## the aqueous cleavage of the Si-N bond of Si(NH2)3-NHSiH3 (a cluster model of silicon nitride) by OH⁻, 3 further explicit waters, etchant at 1 mol/L, associative path
ωB97M-V/SMD//B3LYP-D4 results
remark: this method missed its lab check; ωB97M-V's Si-N barriers are far below those from measured etch rates
ΔE‡_elec(gas) contribution to ΔG‡ (25 °C): -38.2 kJ/mol
continuum solvation component of the Gibbs free energy barrier at 25 °C: 27.2 kJ/mol
zero-point component ΔE_ZPE of the Gibbs activation energy at 25 °C: 14.7 kJ/mol
thermal contribution to the activation enthalpy (excluding zero-point energy) at 25 °C: -8.2 kJ/mol
entropic barrier −TΔS‡ at 25 °C: 71.4 kJ/mol